[RPBE-D3//r2SCAN+rVV10] TiF₄ on the hydroxylated (0001) face of alpha-phase Al₂O₃ bearing 15.3 bridging OH nm⁻², molecularly adsorbed at 0.73 per nm² (remark: not checked against measurements): adsorption energy (negative if bound) = -1.01 eV
[transition-state theory on optB88-vdW//r2SCAN+rVV10] bare (110) face of molybdenum, reaction MoO2Cl2 → MoO2Cl* + Cl* at a full inhibitor layer of methanethiol (bound by MeSH → CH3S* + ½ H2; 7.8 per nm²), 1.54 nm² periodic slab, gas held at 10 Pa (remark: not checked against measurements; an inhibitor lifts off the surface, over an unknown barrier; an unconfirmed saddle; includes a rearrangement of the surface; the adsorbed precursor is ionized, so this holds only at about one per cell; the inhibitors move aside, over an unknown barrier; with estimated vibrations): log10 of the rate constant of the reaction from the adsorbed state in s⁻¹ (400 °C) = 5.3
[r2SCAN ΔSCF] 4H-SiC in P6₃mc, #186, substitutional molybdenum impurity at the silicon site, 4H polytype, charge +2, on the Si site with 4 C at 1.89 to 1.90 Å, atom: C with 3 Si at 1.93 to 1.94 Å and 1 Mo at 1.94 Å, 1.9 Å from the defect (remark: such values missed their lab check): core-level C 1s binding-energy shift (relative to the same site in the perfect crystal) = 1.27 eV, core-level C 1s binding-energy shift (relative to the mean over C's sites in the perfect crystal) = 1.25 eV, initial-state part of the C 1s shift (relative to the same site in the perfect crystal) = 1.68 eV, final-state (screening) part of the C 1s shift (relative to the same site in the perfect crystal) = -0.41 eV
[one-shot HSE06 on r2SCAN+rVV10 orbitals and geometries] free-standing (100) slab of monoclinic (P21/c) ZrO₂ with 6 cation layers, exchange of one O for 2 F on both faces, 2 per face per 28 Å² cell (remark: not checked against measurements; the k-mesh can miss a band edge): ionisation energy (mean of both faces) = 8.21 eV, electron affinity (mean of both faces) = 2.92 eV, calculated band gap (counting any surface states) = 5.30 eV
[CCSD(T)//PBE0-D3(BJ)] the gas-phase reaction MoCp(allyl)(CO)2 + NH3 → MoCp(NH2)(CO)2 + propene (remark: not checked against measurements): reaction enthalpy at 298 K = 71.4 kJ/mol
[rev-vdW-DF2] an antiparallel bilayer of SnSe2 in AbC AcB stacking, at +4% biaxial strain, sites lettered from the bottom, anions in capitals (remark: not checked against measurements): calculated band gap = 0.46 eV
[DD-PBE0] O_i in a-In-Ga-Zn-O (In:Ga:Zn = 2:3:1), site of a peroxide dumbbell at defect charge 0, one O lying 2.13 and 2.19 Å from two In atoms, its partner 2.00 Å from Ga and 2.01 Å from Zn (remark: a learned potential made the glass; not checked against measurements, and a related check on crystals missed; a single hole may be bound too weakly; one site in one model): transition level below conduction band (0/-1) = 0.44 eV, transition level below conduction band (-1/-2) = 2.07 eV, transition level above valence band (0/-1) = 3.24 eV, transition level above valence band (-1/-2) = 1.62 eV
[RPBE//r2SCAN+rVV10] I/Ag(111) with 6.9 I atoms nm⁻² adsorbed on the originally clean surface, reaction HI(g) → I(surface) + 1/2 H2(g), 0.86 nm² slab cell (remark: r2SCAN+rVV10 missed its lab check; a rebuilt layer, which a real surface needn't reach): mean reaction energy (from zero up to this coverage) = -0.61 eV
[r2SCAN] low-density a-InGaZnO₄ model with ρ = 5.53 g·cm⁻³, O atom (bonded to 2 In, 1 Ga and 1 Zn at 1.91 to 2.42 Å), melt-quench model no. 7, without defects (remark: such values missed their lab check; a learned potential made the glass; the sign means little, as η is near 1): quadrupole coupling C_Q of ¹⁷O = -2.72 MHz, field-gradient asymmetry η = 0.97
[HISS] α-Ge, complex formed by nitrogen on a lattice site and silicon on a lattice site, total magnetic moment 0 μB for q = +1 and 1 μB for q = 0: mass-weighted displacement ΔQ between the charge states (+1/0) = 6.48 amu^½ Å, largest displacement of an atom between the charge states (+1/0) = 0.59 Å
[r2SCAN+rVV10] zero-bias MIM junction of FE ZrO₂(001) (Pca2_1) with Re(0001) on both sides, t = 8 cation layers, hcp Re strained to film, monodomain, abrupt interfaces, P = 0 for cubic fluorite (remark: this method missed its lab check; the electrode is strained by up to 6.0%; includes any change in the interface's bonding): change in the electron barrier on polarization switching (pointing away from the electrode minus toward it) = -0.59 eV, change in the electron barrier on polarization switching (pointing away from the electrode minus toward it, scaled to a thick film) = -0.51 eV, effective screening length = -0.041 Å
[RPBE at r2SCAN's lattice] quartz (SiO₂) in P3₂21, #154, complex formed by a substitutional nitrogen impurity at the oxygen site and fluorine at an interstitial site, charge state 0, C1 symmetry: bond length N-F (at the defect) = 1.448 Å
[rev-vdW-DF2] W_Se defect in freestanding single-layer 2H-WSe₂ at −2% biaxial strain: most stable charge with Fermi level in mid gap = 0.00 e
[r2SCAN] wurtzite GaN, substitutional fluorine impurity at the nitrogen site, neutral, F relaxed off-center, resembling a vacancy-interstitial pair: displacement of F from the lattice site = 1.02 Å
[HSE06 on r2SCAN+rVV10 geometries] free-standing (100) slab of monoclinic (P21/c) Hf₀.₅Zr₀.₅O₂ with 6 cation layers, alternating Hf and Zr planes, 1 O replaced by NH per 27 Å² cell on each surface (remark: not checked against measurements; sensitive to the arrangement of H; the k-mesh can miss a band edge): electron affinity (from the bulk band edge, mean of both faces) = 1.67 eV
[HSE06 + Boltzmann transport with a constant relaxation time] Li₇Pb₂ in P3̄m1, #164, r2SCAN-optimized geometry (remark: the same calculation in r2SCAN missed its lab check on Hall coefficients for a constant mean free path; so anisotropic that a polycrystal's value can lie far from the mean): ordinary weak-field Hall coefficient at 295 K (negative if electron-like) (field along a) = 8.27 ×10⁻¹⁰ m³/C, ordinary weak-field Hall coefficient at 295 K (negative if electron-like) (field along c) = 9.59 ×10⁻¹⁰ m³/C, ordinary weak-field Hall coefficient at 295 K (negative if electron-like) (averaged over directions) = 8.71 ×10⁻¹⁰ m³/C
[r2SCAN + Landauer transport] F_i at the fcc Cu asymmetric Σ75 (3 4̄ 0)/(2 1̄1 10) GB (52.2° misorientation), site ranked 21 of 62 by stability with a machine-learned interatomic potential (1 = most stable), 1.04 solute atoms/nm² (remark: this method missed its lab check on pure metals' clean boundaries; the solute changed the boundary's structure; may depend on the cell's size): specific resistance added to the clean boundary's = 0.049 fΩ m², specific resistance = 0.245 fΩ m², mean electron reflection probability = 22.2 %, Landauer conductance per area = 0.9085 ×10¹⁵ S/m²
[r2SCAN] GaAs in F4̄3m, #216, strained along the (110) plane normal, no lateral cell relaxation: stiffness of the softest long-wavelength acoustic wave (at 21% tensile strain) = 8.0 GPa
[PBE0-D3(BJ)//ωB97X-D3(BJ)] silyl-transfer reaction WBr₅ + Si₂H₆ → W(SiH₃)Br₄ + SiH₃Br in the gas phase (remark: not checked against measurements; strong spin-orbit coupling is left out): reaction enthalpy at 298 K = -14.0 kJ/mol
[harmonic transition-state theory on r2SCAN+rVV10//rev-vdW-DF2] *Al(CH₃)₃Cl + *Rh(PF₃)₂ → *Rh(CH₃)(PF₃)₂ + *Al(CH₃)₂Cl on the mixed Al/Rh-terminated RhAl(110) surface (remark: the same calculation in rev-vdW-DF2 missed its lab check on barriers; a pose with a barely broken bond is lower; only an estimate, as no saddle converged; further bonds break past the saddle): log10 of the forward rate constant in s⁻¹ (200 °C, per site at unit coverages) = -1.3, log10 of the forward rate constant in s⁻¹ (300 °C, per site at unit coverages) = 1.2, log10 of the forward rate constant in s⁻¹ (400 °C, per site at unit coverages) = 3.0
[LAK on r2SCAN geometries] amorphous InGaZnO_x (In/Ga/Zn molar ratio 1/1/4), In atom (neighbours O at 2.08, 2.11, 2.12, 2.14 and 2.18 Å; nearest metal Zn at 3.01 Å; 4.72 Å from the defect) at an O vacancy (charge +1; the missing O was bonded to 4 Zn; nearest metals Zn at 1.9 Å, Zn at 1.9 Å, Zn at 2.7 Å, Zn at 2.7 Å and Zn at 3.4 Å) (remark: a learned potential made the glass; it may ionize in a larger cell; this form is never the stable one in HSE06): net s spin on the atom (in its PAW sphere) = 0.002 electrons, net p spin on the atom (in its PAW sphere) = -0.001 electrons, net d spin on the atom (in its PAW sphere) = 0.001 electrons
[LDA] Pca2₁ ZrO₂ with 3.12% Sc on cation sites and 1.56% Cl on anion sites, fully relaxed, single Zr₃₁ScO₆₃Cl SQS (remark: not checked against measurements): lattice constant a = 5.226 Å, lattice constant b = 5.028 Å, lattice constant c = 5.038 Å
[PBEsol (partly with r2SCAN force constants) + T-matrix and Boltzmann transport] zinc-blende GaP in F-43m, Mo on Ga's site, charge +1, 2 unpaired electrons, no free-carrier scattering, 1e20 defects/cm³ (remark: the same calculation in r2SCAN missed its lab check on dopants that give free carriers; the defect's scattering is probably a little low; leaves out scattering by the defect's spin or reorientation; from a small supercell, whose images affect the defect strongly): mean phonon-defect scattering rate from the force-constant change alone (0.5 THz) = 0.0091 ns⁻¹, mean phonon-defect scattering rate from the force-constant change alone (1 THz) = 0.18 ns⁻¹, mean phonon-defect scattering rate from the force-constant change alone (1.5 THz) = 1.4 ns⁻¹, mean phonon-defect scattering rate from the force-constant change alone (2 THz) = 7.4 ns⁻¹, mean phonon-defect scattering rate from the force-constant change alone (3 THz) = 34 ns⁻¹
[RPBE] hcp Ti, complex formed by tungsten on a lattice site and a titanium vacancy, in the energetically most favorable arrangement on its migration route (remark: a rival form or path lies close; the same calculation in PBEsol missed its lab check): relaxation volume = -9.3 Å³